Computed values

formula; case; theory; remark; result
a-Ta2O5 slab with 4.7 surface OH per nm²; "reaction MoCl5 → MoCl4* + Cl* at a full inhibitor layer of butanethiol (bound by BuSH + OH* → C4H9S* + H2O; 3.1 per nm²), less one molecule per cell,, surface cell area 1.27 nm², p = 10 Pa"; transition-state theory on r2SCAN+rVV10; "not checked against measurements; from a constrained structure, not a true saddle; one patch of a glass that a learned potential made; the constraint may raise the top; the slab has a lower form; the top lies beyond the product, and no barrier on the way was located; with estimated vibrations"; log10 of the attempt frequency for reaction from the adsorbed state in s⁻¹ at 400 °C 13.5
gas-phase dissociative electron attachment e⁻ + SiH(OEt)2 → Si(OEt)2⁻ + H; -; PBE0-D3(BJ)//ωB97X-D3(BJ); not checked against measurements; thermochemical threshold at 0 K 1.87 eV